Crystal & Space group & System & Theory & Remark & Result \\
\hline
Cd$_{4}$Zn$_{2}$S$_{3}$Te$_{3}$ & P1, No. 1 & neutral sulfur vacancy (next to 3 Cd and 1 Zn), supercell size: 24 atoms, reference: pure elements & DFT (PBEsol) & - & E$_{f}$ 2.94 eV \\
YScHf2P4 & P2/m & As substituting for P (next to 3 Hf, 1 Sc and 2 Y), 1 in 16 & TM & - & electronic density of states near the Fermi level (within about 0.4 eV) 0.334 states/eV per atom \\
B2 ruthenium monoaluminide & - & - & hybrid DFT (HSE06) & - & electronic density of states near the Fermi level (within about 0.4 eV) 0.610 states/eV per atom \\
LuBiO$_{3}$ & Cc, No. 9 & substitutional germanium on the bismuth site (3-fold site), on 1 of 8 sublattice sites & DFT (PBEsol) & - & doped-site bond distance d$_{avg}$, averaged over the 3 nearest neighbours 1.778 Å; ΔV/V (per-atom volumes) -3.055 % \\
Th$_{2}$NSbO & I$\bar{4}$m2, No. 119 & (100) facet, t$_{film}$ = 10.0 Å & DFT (PBEsol) & - & WF 2.87 eV \\
CdHg$_{3}$Te$_{4}$ & P$\bar{4}$m2, No. 115 & neutral mercury vacancy (site 2 of 2), 32-atom supercell & hybrid DFT (HSE06) & doubtful: the run may have ended in a false, metastable or unconverged electronic or spin state & computed largest spacing between adjacent energy levels near the Fermi level 0.520 eV; computed energy gap between occupied and unoccupied states 0.000 eV \\
MgYAl & - & slab cut parallel to the (10$\bar{1}$0) plane, thickness: approx. 9 Å & DFT-LDA & - & WF 3.71 eV \\
Ca$_{3}$Pt$_{6}$PdB$_{2}$ & C2/m, No. 12 & substitutional aluminum on the platinum site, on 1 of 18 sublattice sites & DFT (PBEsol) & - & substitution energy 0.43 eV \\
Hf$_{3}$Co$_{2}$Ga$_{4}$ & P$\bar{6}$, No. 174 & substitutional tin on the gallium site (9-fold site), 12.5% Sn doping & DFT (r2SCAN) & - & electronic density of states near the Fermi level (within about 0.4 eV) 0.417 states/eV per atom \\
ScHf$_{2}$Cu$_{9}$ & C2/m, No. 12 & substitutional palladium on the copper site (site 3 of 3), on 1 of 27 sublattice sites & DFT (r2SCAN) & - & electronic density of states near the Fermi level (within about 0.4 eV) 0.742 states/eV per atom \\
Ta5W2CN6 & P3m1 & - & optB86b-vdW & - & electronic density of states near the Fermi level (within about 0.4 eV) 0.306 states/eV per atom \\
BaFe$_{2}$Si$_{2}$ & I4/mmm, No. 139 & (101) facet, t$_{film}$ = 11.4 Å & DFT (r2SCAN) & doubtful: the reference from which the result counts may be unsound & specific surface energy 0.80 J/m^2 \\
MnFeAs & P-62m & (10-10) surface, 5.4 Å film & DFT (PBEsol) & - & net magnetic moment μ 1.71 Bohr magnetons per atom \\
TiSi2C3 & P3m1 & (11-20) surface, 7.8 Å film & DFT-LDA & - & electron affinity χ 4.16 eV \\
LaNiGe & P6$_{3}$/mmc, No. 194 & (11$\bar{2}$0) facet, t$_{film}$ = 4.1 Å & DFT-LDA & doubtful: it includes the strain energy of another functional's geometry & specific surface energy 1.47 J/m^2 \\
Y$_{4}$Au$_{3}$Zn & P4/mmm, No. 123 & (110) facet, t$_{film}$ = 12.6 Å & DFT (r2SCAN) & - & specific surface energy 1.10 J/m^2 \\